DFT results

[r²SCAN] HfAlCN (space group P3m1): ρ = 8.01 g/cm3, energy relative to competing phases = 237 meV per atom, cohesive energy = 6.71 eV/atom
[r²SCAN] Pt₃HfO₈ (space group P2/m): ρ = 10.12 g/cm3, energy relative to competing phases = 64 meV per atom, cohesive energy = 5.20 eV/atom
[r²SCAN] Mn5Fe2 (space group C2/c): ρ = 6.88 g/cm3, energy relative to competing phases = 81 meV per atom, cohesive energy = 3.56 eV/atom, N(EF) = 0.54 per eV per atom
[r²SCAN] Ca₃Mg₂Al₄Si₄P₂ (space group C2/m): ρ = 2.35 g/cm3, energy relative to competing phases = 12 meV per atom, cohesive energy = 3.91 eV/atom, N(EF) = 0.01 per eV per atom
[r2SCAN+rVV10] LiAg₃Te (space group P4/nmm): ρ = 7.40 g/cm3, energy relative to competing phases = 96 meV per atom, cohesive energy = 3.01 eV/atom, N(EF) = 0.20 per eV per atom
[r2SCAN+rVV10] LiNbRhIn (space group F4̄3m): ρ = 8.47 g/cm3, cohesive energy = 4.66 eV/atom
[r²SCAN] Cu₄Ni₃MoO₈ (space group R3̄m): ρ = 6.10 g/cm3, energy relative to competing phases = 56 meV per atom, cohesive energy = 4.74 eV/atom, N(EF) = 0.06 per eV per atom
[r²SCAN] CoNiSi4 (space group R-3m): ρ = 5.04 g/cm3, energy relative to competing phases = -26 meV per atom, cohesive energy = 5.09 eV/atom, N(EF) = 0.17 per eV per atom
[HSE06] Tm₆SeO₁₂ (space group R3̄): ρ = 9.00 g/cm3, energy relative to competing phases = 13 meV per atom
[r2SCAN+U+rVV10] K₅MnZrTaO₅F₆ (space group P4/nmm): ρ = 4.14 g/cm3, energy relative to competing phases = 12 meV per atom
[r2SCAN+rVV10] rock-salt SnTe: ρ = 6.46 g/cm3, energy relative to competing phases = -39 meV per atom, cohesive energy = 3.27 eV/atom, N(EF) = 0.00 per eV per atom; vs experiment: density = 6.45 g/cm³ (cubic), cohesive energy = 568 kJ/mol (heats of formation)
[PBEsol] HfZr₂Pd (space group Cmcm): ρ = 9.63 g/cm3, N(EF) = 0.96 per eV per atom
[r²SCAN] Cu₂HgSiSe₄ (space group I4̄2m): ρ = 6.20 g/cm3, energy relative to competing phases = -5 meV per atom, cohesive energy = 3.23 eV/atom; vs experiment: Cu2HgSiSe4 (wurtz-stannite, Pmn21): density = 6.248 g/cm³ (300 K, X-ray)
[r²SCAN] Co₂NbSb (space group Fm3̄m): ρ = 9.53 g/cm3, energy relative to competing phases = 311 meV per atom, cohesive energy = 4.57 eV/atom, N(EF) = 0.07 per eV per atom
[PBEsol] HoCoNiB₂ (space group I4̄m2): ρ = 9.10 g/cm3, N(EF) = 0.49 per eV per atom
[r2SCAN+U] CuNb2O6 (space group Pbcn): ρ = 5.60 g/cm3, energy relative to competing phases = -5 meV per atom; vs experiment: CuNb2O6 (phase not stated): density = 5.6 g/cm³
[r²SCAN] KInSb₃P (space group Pnma): ρ = 4.62 g/cm3, cohesive energy = 2.66 eV/atom
[r2SCAN+rVV10] NiGeS (space group Pca2₁): ρ = 6.18 g/cm3, energy relative to competing phases = 8 meV per atom, cohesive energy = 4.45 eV/atom
[PBEsol] Mg₆BeB₂ (space group P31m): ρ = 1.91 g/cm3, energy relative to competing phases = 114 meV per atom, N(EF) = 0.32 per eV per atom
[r²SCAN] V₃B₄ (space group Immm): ρ = 5.51 g/cm3, energy relative to competing phases = 6 meV per atom, cohesive energy = 6.42 eV/atom, N(EF) = 0.38 per eV per atom; vs experiment: density = 5.44 g/cm³ (D7b, Mn3B4 type, X-ray density)
[r²SCAN] Zr₃B₄S (space group P6₃/mmc): ρ = 6.02 g/cm3, energy relative to competing phases = 31 meV per atom, cohesive energy = 6.83 eV/atom, N(EF) = 0.12 per eV per atom
[r²SCAN] LaNb₂B₆ (space group Cmmm): ρ = 6.17 g/cm3, energy relative to competing phases = 221 meV per atom, cohesive energy = 6.48 eV/atom, N(EF) = 0.26 per eV per atom
[r²SCAN] Sc₃Mg₇N₂ (space group R3̄m): ρ = 2.41 g/cm3, energy relative to competing phases = 5 meV per atom, cohesive energy = 3.54 eV/atom, N(EF) = 0.40 per eV per atom
[r²SCAN] HfTa₂N₂ (space group R3̄m): ρ = 14.64 g/cm3, energy relative to competing phases = 333 meV per atom, cohesive energy = 7.43 eV/atom, N(EF) = 0.37 per eV per atom
[r²SCAN] DyNiSb₂ (space group P4/nmm): ρ = 8.73 g/cm3, energy relative to competing phases = 66 meV per atom, N(EF) = 0.57 per eV per atom
[optB86b-vdW] TiF₄ (space group I4/mmm): ρ = 3.32 g/cm3, energy relative to competing phases = 54 meV per atom; vs experiment: TiF4 (Pnma): density = 2.84 g/cm³ (powder, 283 K)
[r2SCAN+U] NaNi₂O₄ (space group Imma): ρ = 4.68 g/cm3, energy relative to competing phases = 88 meV per atom
[r²SCAN] Mg₂RhAs (space group P6₃/mmc): ρ = 5.44 g/cm3, energy relative to competing phases = 163 meV per atom, cohesive energy = 3.46 eV/atom, N(EF) = 0.28 per eV per atom
[r2SCAN+U] beta-Cu₃V₂O₈: ρ = 4.68 g/cm3, energy relative to competing phases = -3 meV per atom; vs experiment: Cu3V2O8 (mcbirneyite, P-1): density = 4.5 g/cm³ (calculated from X-ray cell)
[r2SCAN+rVV10] half-Heusler TiNiGe (space group F-43m): ρ = 6.76 g/cm3, energy relative to competing phases = -129 meV per atom, cohesive energy = 5.39 eV/atom; vs experiment: TiNiGe (NiTiSi type, Pnma): density = 7.11 g/cm³ (293 K, X-ray density, X-ray diffraction)
[r2SCAN+rVV10] Bi₂OF₄ (space group P1̄): ρ = 8.83 g/cm3, cohesive energy = 4.00 eV/atom
[r2SCAN+U] CdMn₇In₁₆O₃₂ (space group P4̄3m): ρ = 6.34 g/cm3, energy relative to competing phases = 1 meV per atom